Computed values

- PtZnGe$_{2}$ (P-3m1): SevenNet-0 (machine-learned potential) lowest optical phonon at the zone centre (negative if imaginary) -49.10 cm⁻¹
- fluorite-type platinum dialuminide: DFT (PBEsol) lowest optical phonon at the zone centre (negative if imaginary) 239.5 cm⁻¹
- CaC2-type LuC2 (I4/mmm): r2SCAN meta-GGA lowest optical phonon at the zone centre (negative if imaginary) 320.5 cm⁻¹
- indium monotelluride, sheet: PBE+D4 lowest optical phonon at the zone centre (negative if imaginary) 27.17 cm⁻¹
- PtTe2 (P-3m1): rev-vdW-DF2 lowest optical phonon at the zone centre (negative if imaginary) 106.8 cm⁻¹
- Ti$_{2}$N$_{2}$O (I4/mmm): DFT (PBEsol) lowest optical phonon at the zone centre (negative if imaginary) 201.6 cm⁻¹
- Mg2HfZrO6 (P4/mmm): SevenNet-l3i5+D3(BJ) (machine-learned potential) lowest optical phonon at the zone centre (negative if imaginary) -286.7 cm⁻¹
- GeSi$_{3}$ (R3m), (0001) plane strained biaxially by +1.2%: MACE-MPA-0 (machine-learned potential) lowest optical phonon at the zone centre (negative if imaginary) 106.1 cm⁻¹
- cuprite (cuprous oxide): RPBE lowest optical phonon at the zone centre (negative if imaginary) 73.20 cm⁻¹
- Y$_{2}$ScAlN$_{4}$ (R-3m): DFT (PBE) lowest optical phonon at the zone centre (negative if imaginary) 99.17 cm⁻¹, mean electronic relative permittivity 9.861
- α-lithium oxide, under biaxial strain of +3.6% in the (001) plane, other dimensions fixed: rigid-ion Morse (force field) lowest optical phonon at the zone centre (negative if imaginary) 406.2 cm⁻¹
- Si$_{2}$GeSn (Pmm2), under biaxial strain of +3% in the (001) plane, other dimensions fixed: GFN1-xTB (tight binding) lowest optical phonon at the zone centre (negative if imaginary) 71.47 cm⁻¹